Calculated properties

Zr$_3$S$_5$Se (R3, #146); rVV10; calculated smallest direct gap: 1.262 eV
Al$_2$O$_3$ (Cmc2$_1$, #36), +2% biaxial strain in the (001) plane; hybrid DFT (HSE06); calculated smallest direct gap: 5.832 eV; vs measured: unstrained Al2O3 (sapphire, R-3c): band gap = 9.0 eV (300 K)
ordered Sn$_{0.25}$Si$_{0.25}$Ge$_{0.5}$ (R3m, #160); hybrid DFT (HSE06) (remark: doubtful); calculated smallest direct gap: 0.237 eV
Cs$_2$TeO$_4$ (I4/mmm, #139), on the lattice of Rb2TeO4; LAK; calculated smallest direct gap: 2.967 eV
NbLaBa$_2$O$_6$ (I4/m, #87), +0.8% uniaxial strain along [100]; r2SCAN+rVV10; calculated smallest direct gap: 3.708 eV
RbCsSe (F$\bar{4}$3m, #216); hybrid DFT (HSE06); calculated smallest direct gap: 3.066 eV
AgYCaSrSe$_4$ (P2/m, #10), -1.6% biaxial strain in the (001) plane; DFT (r2SCAN); calculated smallest direct gap: 1.646 eV
ZnHgBeS$_3$ (Imm2, #44), -0.75% biaxial strain in the (100) plane; hybrid DFT (HSE06); calculated smallest direct gap: 2.374 eV
Nb$_2$SrBa$_2$O$_8$ (R$\bar{3}$m, #166); hybrid DFT (HSE06); calculated smallest direct gap: 6.029 eV
HgCdMg$_2$S$_2$Se$_2$ (Pmm2, #25), +1.5% biaxial strain in the (010) plane; DFT-PBEsol; calculated smallest direct gap: 1.101 eV
Ga$_2$BAs$_3$ (I$\bar{4}$m2, #119), +3% biaxial strain in the (001) plane; hybrid DFT (HSE06); calculated smallest direct gap: 1.187 eV
WTe2 (R3m), +1.5% biaxial strain in the (0001) plane; hybrid DFT (HSE06); calculated smallest direct gap: 1.269 eV
ZnSe, -3% uniaxial strain along [001]; SOGGA; calculated smallest direct gap: 1.209 eV; vs measured: unstrained ZnSe (F-43m): band gap = 2.58 eV (298 K)
ordered In$_{0.5}$Al$_{0.5}$N (P3m1, #156); hybrid DFT (HSE06); calculated smallest direct gap: 2.090 eV; vs measured: In0.5Al0.5N (alloy, wurtzite, P63mc): optical gap = 2.56 eV (film, sputtered on sapphire, degenerate n-type 10^20-10^21 cm-3, Burstein-Moss shifted)
SnHf$_2$GeO$_8$ (Cmmm, #65); hybrid DFT (HSE06); calculated smallest direct gap: 3.745 eV
ZnNa$_2$O$_2$ (Ibam, #72); hybrid DFT (HSE06); calculated smallest direct gap: 3.103 eV
cuprite Cu$_2$O, +1.5% shear strain between [110] and [001]; hybrid DFT (HSE06); calculated smallest direct gap: 1.945 eV; energy relative to the unstrained cell: 0.120 meV/atom; shear stress: 0.191 GPa; vs measured: unstrained Cu2O (Pn-3m): band gap = 2.1 eV (298 K)
KMgP (P4/nmm); hybrid DFT (HSE06); calculated smallest direct gap: 2.579 eV
WSi3O8 (Immm); DFT (r2SCAN); calculated smallest direct gap: 0.279 eV
CdLi$_2$SiSe$_4$ (I$\bar{4}$, #82); DFT (r2SCAN); calculated smallest direct gap: 3.045 eV
RuYNaH$_6$ (F$\bar{4}$3m, #216); WC; calculated smallest direct gap: 2.496 eV
PbBrI (P2$_1$/m, #11); hybrid DFT (HSE06); calculated smallest direct gap: 3.186 eV
Cd$_4$Mg$_3$S$_5$Se$_2$ (R3m, #160); hybrid DFT (HSE06); calculated smallest direct gap: 2.576 eV
Sb$_2$S$_2$Te (R$\bar{3}$m, #166), -0.75% biaxial strain in the (0001) plane; r2SCAN+D3(BJ); calculated smallest direct gap: 0.997 eV